Computed values

Q: What does SevenNet-0 (machine-learned potential) give for K₃RbC₄O₄ (Amm2) (remark: doubtful: the cell and its end members may not have kept one structure)?
A: The mixing energy relative to KCO and RbCO in the I4/mmm structure is 5.000 meV per atom.

Q: What does WC give for KRbC₂O₂ (Cmcm) (remark: doubtful: it includes the strain energy of another functional's geometry)?
A: The mixing energy relative to KCO and RbCO in the I4/mmm structure is 5.457 meV per atom.